First-principles data

Q: What does r2SCAN give for substitutional Bi on the As site (BiAs) (site 1 of 3) in rhombohedral ordered GaP0.2As0.6Sb0.2 (space group R3m, No. 160) (1 in every 12 substituted)?
A: The unit-cell parameter a is 4.070 Å, the lattice parameter c is 49.83 Å, the average distance from the dopant site to its 4 nearest neighbors is 2.641 Å and the lattice volume change on a per-atom basis is 1.751 %.